Calculated properties

C at the bcc Mo Σ11 (332)[11̄0] symmetric tilt boundary (A = 0.93 nm² per solute) was studied in PBEsol (remark: the same calculation in r2SCAN missed its lab check), where its segregation energy from interstitial solution in bulk molybdenum to the energetically most favourable site (negative if bound) equals -2.15 eV.